Relaxed structures from a DFT study of these cases:
- cleavage on the (100) plane of PdSi (Pnma); MnP-type structure, axes b < a < c
- the (100) surface of PdSi (Pnma); MnP-type structure, axes b < a < c, a corrugated cut whose sides interlock by 0.03 Å, with Pd outermost on both sides

They can include metastable forms, forms that only their symmetry keeps from distorting, and reference structures, such as a clean host or a free molecule. Many lattices were held, and may come from another functional. Learned potentials proposed many of the starting structures, and made any amorphous part.

A slab (12 Pd and 12 Si atoms), relaxed in r2SCAN with the first 6 atoms held:
24
Lattice="3.4543 0 0 0 6.1281 0 0 0 28.4" pbc="T T F"
Pd 0.864 1.172 12.796
Pd 2.591 4.956 12.828
Si 2.591 2.62 13.794
Si 0.864 5.684 14.62
Pd 0.864 1.892 15.586
Pd 2.591 4.236 15.618
Si 0.864 3.475 6.328
Pd 0.864 1.237 7.249
Pd 2.591 4.911 7.225
Si 2.591 2.591 8.137
Si 0.864 5.668 8.967
Pd 0.864 1.878 10.034
Pd 2.591 4.193 10.033
Si 2.591 0.402 10.939
Si 0.864 3.501 11.82
Si 2.591 0.436 16.594
Si 0.864 3.466 17.476
Pd 0.864 1.129 18.381
Pd 2.591 4.942 18.38
Si 2.591 2.604 19.447
Si 0.864 5.655 20.277
Pd 0.864 1.847 21.19
Pd 2.591 4.301 21.165
Si 2.591 0.411 22.087

A slab (12 Pd and 12 Si atoms), relaxed in r2SCAN with the first 5 atoms held:
24
Lattice="3.4543 0 0 0 6.1281 0 0 0 28.3" pbc="T T F"
Si 0.864 3.508 12.656
Pd 0.864 1.172 13.622
Pd 2.591 4.956 13.654
Si 2.591 2.62 14.62
Si 0.864 5.684 15.446
Si 2.591 0.555 6.314
Si 0.864 3.455 7.075
Pd 0.864 1.143 8.032
Pd 2.591 4.97 8.045
Si 2.591 2.645 9.001
Si 0.864 5.674 9.867
Pd 0.864 1.883 10.837
Pd 2.591 4.228 10.888
Si 2.591 0.438 11.821
Pd 0.864 1.898 16.41
Pd 2.591 4.236 16.428
Si 2.591 0.443 17.421
Si 0.864 3.482 18.288
Pd 0.864 1.137 19.145
Pd 2.591 4.932 19.19
Si 2.591 2.617 20.37
Si 0.864 5.759 21.136
Pd 0.864 1.915 21.849
Pd 2.591 4.38 21.95

A slab (12 Pd and 12 Si atoms), relaxed in r2SCAN with the first 6 atoms held:
24
Lattice="3.4543 0 0 0 6.1281 0 0 0 29.3" pbc="T T F"
Si 2.591 0.444 12.828
Si 0.864 3.508 13.654
Pd 0.864 1.172 14.62
Pd 2.591 4.956 14.652
Si 2.591 2.62 15.618
Si 0.864 5.684 16.444
Pd 0.864 1.825 6.378
Si 2.591 0.503 7.208
Si 0.864 3.521 7.981
Pd 2.591 4.968 8.985
Pd 0.864 1.159 9.131
Si 2.591 2.651 9.973
Si 0.864 5.675 10.873
Pd 0.864 1.898 11.85
Pd 2.591 4.242 11.85
Pd 0.864 1.887 17.422
Pd 2.591 4.23 17.422
Si 2.591 0.453 18.399
Si 0.864 3.477 19.3
Pd 2.591 4.969 20.142
Pd 0.864 1.16 20.287
Si 2.591 2.607 21.291
Si 0.864 5.625 22.064
Pd 2.591 4.303 22.894

A slab (12 Pd and 12 Si atoms), relaxed in r2SCAN with the first 5 atoms held:
24
Lattice="3.4543 0 0 0 6.1281 0 0 0 28.3" pbc="T T F"
Si 0.866 3.508 12.656
Pd 0.866 1.172 13.622
Pd 2.593 4.956 13.654
Si 2.593 2.62 14.62
Si 0.866 5.684 15.446
Si 0.866 5.584 6.269
Si 0.866 3.349 7.006
Pd 0.866 1.166 8.045
Pd 2.593 4.957 8.1
Si 2.593 2.632 8.959
Si 0.866 5.681 9.873
Pd 0.866 1.879 10.831
Pd 2.593 4.221 10.872
Si 2.593 0.439 11.812
Pd 0.866 1.892 16.401
Pd 2.593 4.241 16.448
Si 2.593 0.475 17.441
Si 0.866 3.482 18.31
Pd 0.866 1.131 19.117
Pd 2.593 4.962 19.122
Si 0.866 2.925 20.807
Si 0.866 5.662 21.004
Pd 2.593 1.24 21.421
Pd 2.593 4.214 21.832

A slab (12 Pd and 12 Si atoms), relaxed in r2SCAN with the first 6 atoms held:
24
Lattice="3.4543 0 0 0 6.1281 0 0 0 29.3" pbc="T T F"
Si 2.591 0.444 12.828
Si 0.864 3.508 13.654
Pd 0.864 1.171 14.62
Pd 2.591 4.956 14.652
Si 2.591 2.62 15.618
Si 0.864 5.684 16.444
Si 2.585 0.337 7.159
Si 0.861 4.602 7.229
Pd 2.588 2.78 7.51
Pd 0.861 1.155 9.078
Pd 2.587 5.011 9.196
Si 2.588 2.642 9.942
Si 0.863 5.681 10.855
Pd 0.864 1.882 11.825
Pd 2.589 4.221 11.869
Pd 0.862 1.908 17.403
Pd 2.59 4.246 17.447
Si 2.589 0.447 18.416
Si 0.863 3.486 19.328
Pd 0.861 1.116 20.076
Pd 2.591 4.972 20.193
Pd 0.86 3.348 21.761
Si 2.587 1.526 22.043
Si 0.844 5.791 22.113

A slab (24 Pd and 24 Si atoms), relaxed in r2SCAN with the first 12 atoms held:
48
Lattice="0 6.1281 0 -6.9086 0 0 0 0 29.3" pbc="T T F"
Si -4.317 0.444 12.828
Si -0.863 0.444 12.828
Si -6.044 3.508 13.654
Si -2.59 3.508 13.654
Pd -6.044 1.171 14.62
Pd -2.59 1.171 14.62
Pd -4.317 4.956 14.652
Pd -0.863 4.956 14.652
Si -4.317 2.62 15.618
Si -0.863 2.62 15.618
Si -6.044 5.684 16.444
Si -2.59 5.684 16.444
Si -4.317 0.341 7.159
Si -0.863 0.341 7.159
Si -6.044 4.607 7.232
Si -2.59 4.607 7.232
Pd -4.317 2.786 7.511
Pd -0.863 2.786 7.511
Pd -6.044 1.159 9.078
Pd -2.59 1.159 9.078
Pd -4.317 5.016 9.196
Pd -0.863 5.016 9.196
Si -4.317 2.645 9.942
Si -0.863 2.645 9.942
Si -6.044 5.684 10.857
Si -2.59 5.684 10.857
Pd -6.044 1.884 11.825
Pd -2.59 1.884 11.825
Pd -4.317 4.222 11.869
Pd -0.863 4.222 11.869
Pd -6.044 1.905 17.402
Pd -2.59 1.905 17.402
Pd -4.317 4.244 17.446
Pd -0.863 4.244 17.446
Si -4.317 0.444 18.415
Si -0.863 0.444 18.415
Si -6.044 3.483 19.329
Si -2.59 3.483 19.329
Pd -6.044 1.112 20.076
Pd -2.59 1.112 20.076
Pd -4.317 4.969 20.193
Pd -0.863 4.969 20.193
Pd -6.044 3.341 21.761
Pd -2.59 3.341 21.761
Si -4.317 1.52 22.04
Si -0.863 1.52 22.04
Si -6.044 5.786 22.113
Si -2.59 5.786 22.113

A slab (24 Pd and 24 Si atoms), relaxed in r2SCAN with the first 12 atoms held:
48
Lattice="0 6.1281 0 -6.9086 0 0 0 0 29.3" pbc="T T F"
Si -4.317 0.444 12.828
Si -0.863 0.444 12.828
Si -6.044 3.508 13.654
Si -2.59 3.508 13.654
Pd -6.044 1.171 14.62
Pd -2.59 1.171 14.62
Pd -4.317 4.956 14.652
Pd -0.863 4.956 14.652
Si -4.317 2.62 15.618
Si -0.863 2.62 15.618
Si -6.044 5.684 16.444
Si -2.59 5.684 16.444
Si -2.628 0.981 6.647
Si -0.247 0.296 7.091
Si -6.044 4.257 7.165
Pd -3.985 2.895 7.42
Pd -1.026 2.755 7.496
Si -2.594 4.9 7.547
Pd -6.049 1.258 9.058
Pd -4.564 4.965 9.084
Pd -0.687 5.004 9.125
Pd -2.631 1.089 9.158
Si -4.296 2.665 9.912
Si -0.896 2.633 9.96
Si -2.607 5.609 10.835
Si -6.033 5.751 10.88
Pd -6.037 1.907 11.817
Pd -2.593 1.878 11.831
Pd -0.866 4.228 11.847
Pd -4.315 4.223 11.855
Pd -6.046 1.904 17.417
Pd -2.587 1.899 17.424
Pd -0.86 4.249 17.44
Pd -4.325 4.221 17.454
Si -4.328 0.376 18.391
Si -0.846 0.518 18.436
Si -2.557 3.494 19.311
Si -6.066 3.462 19.36
Pd -2.766 1.123 20.146
Pd -0.822 5.039 20.114
Pd -5.798 1.162 20.187
Pd -4.313 4.869 20.214
Si -0.859 1.227 21.725
Pd -2.427 3.372 21.776
Pd -6.376 3.232 21.851
Si -4.318 1.87 22.106
Si -3.206 5.831 22.181
Si -0.825 5.146 22.624

A slab (24 Pd and 24 Si atoms), relaxed in r2SCAN with the first 12 atoms held:
48
Lattice="6.9086 0 0 3.4543 6.1281 0 0 0 29.3" pbc="T T F"
Si 2.591 0.444 12.828
Si 6.046 0.444 12.828
Si 4.318 3.508 13.654
Si 7.773 3.508 13.654
Pd 0.864 1.171 14.62
Pd 4.318 1.171 14.62
Pd 6.046 4.956 14.652
Pd 9.5 4.956 14.652
Si 2.591 2.62 15.618
Si 6.046 2.62 15.618
Si 4.318 5.684 16.444
Si 7.773 5.684 16.444
Si 0.941 0.651 6.821
Si 5.428 0.426 7.03
Si 4.268 4.383 7.151
Pd 6.047 2.764 7.444
Si 7.8 4.508 7.417
Pd 2.473 2.71 7.453
Pd 4.373 1.137 9.112
Pd 5.875 4.979 9.063
Pd 9.676 4.981 9.081
Pd 0.855 1.22 9.169
Si 2.639 2.628 9.921
Si 6.015 2.684 9.949
Si 7.76 5.616 10.752
Si 4.334 5.694 10.894
Pd 4.315 1.881 11.831
Pd 2.577 4.231 11.835
Pd 7.767 1.891 11.852
Pd 6.065 4.228 11.861
Pd 4.332 1.897 17.437
Pd 7.753 1.9 17.411
Pd 2.594 4.247 17.441
Pd 6.051 4.237 17.42
Si 2.576 0.434 18.378
Si 6.058 0.512 18.52
Si 7.803 3.444 19.323
Si 4.27 3.5 19.35
Pd 6.055 4.908 20.103
Pd 1.035 1.149 20.209
Pd 4.142 1.146 20.191
Pd 9.445 4.991 20.16
Pd 4.436 3.417 21.819
Pd 7.771 3.363 21.827
Si 6.019 1.619 21.855
Si 2.641 1.745 22.12
Si 8.391 5.702 22.242
Si 5.969 5.476 22.451
